Simulation summary

According to GGA-PBE, a Zn-for-Al substitution (Zn_Al) in scandium orthoaluminate (R32) (1/8 substitution) (remark: doubtful: it includes the strain energy of another functional's geometry) has a substitution energy of 5.6 eV.
At the LDA+SOC level, wolfram shows a density of states within about 0.2 eV of the Fermi level of 0.426 states/eV per atom and a mean Fermi velocity of 8.005 10⁵ m/s.